Calculated properties

* Sc2N (R-3m): r2SCAN+rVV10 modulus of rigidity (G) 55.9 GPa, Young modulus 143 GPa
* ScOsB2 (Pnma): r2SCAN meta-GGA modulus of rigidity (G) 140 GPa, Young modulus 351 GPa
* karrooite (magnesium dititanate): r2SCAN meta-GGA modulus of rigidity (G) 79 GPa, Young modulus 207 GPa; vs lab value: Young's modulus 250 GPa (298 K)
* CuHg2AlTe4 (Pmn21): r2SCAN meta-GGA modulus of rigidity (G) 19 GPa, Young modulus 49 GPa
* ScMg2Sn (P4/mmm): r2SCAN+rVV10 modulus of rigidity (G) 48 GPa, Young modulus 115 GPa
* Ca3Re4Ge4 (I-43m): DFT (PBEsol) modulus of rigidity (G) 46 GPa, Young modulus 121 GPa
* Er6MnTe2 (P-62m): r2SCAN meta-GGA modulus of rigidity (G) 34 GPa, Young modulus 86 GPa
* YHf3N4 (R-3m): r2SCAN meta-GGA modulus of rigidity (G) 163 GPa, Young modulus 403 GPa
* Y2Ti3O9 (Pna21): r2SCAN+rVV10 modulus of rigidity (G) 99 GPa, Young modulus 251 GPa
* Pb2PtO6 (Pnnm): r2SCAN meta-GGA modulus of rigidity (G) 65 GPa, Young modulus 170 GPa
* L21 Pd2TiIn: r2SCAN meta-GGA modulus of rigidity (G) 32 GPa, Young modulus 90 GPa
* icosahedral boron arsenide (B6As): r2SCAN meta-GGA modulus of rigidity (G) 184 GPa, Young modulus 418 GPa
* TbCo4Ga (P6/mmm): r2SCAN meta-GGA modulus of rigidity (G) 55 GPa, Young modulus 146 GPa
* Zn3SeS2 (Cc): r2SCAN+rVV10 modulus of rigidity (G) 33 GPa, Young modulus 87 GPa
* MgMnTe2 (P-4m2): r2SCAN+rVV10 modulus of rigidity (G) 12 GPa, Young modulus 34 GPa
* tin(IV) sulfide (Fd-3m): r2SCAN meta-GGA modulus of rigidity (G) 30 GPa, Young modulus 73 GPa
* HfZr3C2 (R-3m): r2SCAN meta-GGA modulus of rigidity (G) 75 GPa, Young modulus 191 GPa
* ordered ZnTe0.25Se0.75 (I-42m): r2SCAN meta-GGA modulus of rigidity (G) 29 GPa, Young modulus 74 GPa
* Ra2CrNbO6 (P63/mmc): r2SCAN+U modulus of rigidity (G) 88 GPa, Young modulus 219 GPa
* Os2Ge3 (Pbcn): r2SCAN meta-GGA modulus of rigidity (G) 112 GPa, Young modulus 286 GPa
* TiTa3B8 (P6/mmm): r2SCAN meta-GGA modulus of rigidity (G) 227.8 GPa, Young modulus 546 GPa
* MnZnGa (P63/mmc): r2SCAN+rVV10 modulus of rigidity (G) 47 GPa, Young modulus 119 GPa
* fcc copper: r2SCAN meta-GGA modulus of rigidity (G) 58 GPa, Young modulus 154 GPa; vs lab value: shear modulus 44 GPa (approximate value), Young's modulus 124 GPa (wire)
* ordered Mg0.8Cd0.2Se (R3m): r2SCAN+rVV10 modulus of rigidity (G) 16 GPa, Young modulus 45 GPa
* Rb4As3 (Cmcm): r2SCAN+rVV10 modulus of rigidity (G) 10 GPa, Young modulus 25 GPa
* Sc3InO2 (Pmmn): r2SCAN meta-GGA modulus of rigidity (G) 31 GPa, Young modulus 82 GPa
* Nb2Se (P4/nmm): r2SCAN+rVV10 modulus of rigidity (G) 47 GPa, Young modulus 118 GPa
* Ni3RhSi4 (Pmn21): r2SCAN meta-GGA modulus of rigidity (G) 78 GPa, Young modulus 206 GPa
* La4As3S (Cmmm): r2SCAN meta-GGA modulus of rigidity (G) 44 GPa, Young modulus 110 GPa
* Ta7Mo5 (Cmmm): r2SCAN meta-GGA modulus of rigidity (G) 75 GPa, Young modulus 203 GPa
* Bi8Se3 (R-3m): r2SCAN+rVV10 modulus of rigidity (G) 20 GPa, Young modulus 50 GPa
* CuPt-ordered InSb0.5As0.5: r2SCAN meta-GGA modulus of rigidity (G) 25 GPa, Young modulus 63 GPa